| formula | case | functional | remark | Zn 1s XPS binding energy shift (initial-state approximation) referenced to the mean of all Zn sites in the defect-free film [eV] | initial-state ΔBE(Zn 1s) vs. the same atom without the defect [eV] |
|---|---|---|---|---|---|
| amorphous Ga-Zn mixed oxide with a molar Ga-to-Zn ratio of 2:1 | Zn atom (bonded to 5 O; 3.71 Å from the defect) at an O vacancy (charge 0; the missing O was bonded to 2 Ga and 1 Zn; nearest metals Ga at 1.4 Å, Ga at 1.6 Å, Zn at 2.4 Å, Ga at 3.1 Å and Ga at 3.3 Å) | DFT (r2SCAN) | not checked against measurements; a learned potential made the glass; with the core hole its sign may differ | 0.17 | -0.10 |
| amorphous In-Ga-Zn oxide (In:Ga:Zn = 4:2:3) | Zn atom (bonded to 4 O; 3.68 Å from the defect) at an O vacancy holding one H (charge -1; as H on metal; the missing O was bonded to 1 In, 1 Ga and 1 Zn; nearest metals Ga at 1.8 Å, Zn at 2.5 Å, In at 2.6 Å, Zn at 3.0 Å and In at 3.5 Å) | DFT (r2SCAN) | not checked against measurements; a learned potential made the glass; it may ionize in a larger cell; metals trap two of the electrons, and in HSE06 such forms are almost never as stable as charge +1; without the cell's charged background, about 0.2 eV higher per unit of positive charge; with the core hole its sign may differ | -0.33 | -0.05 |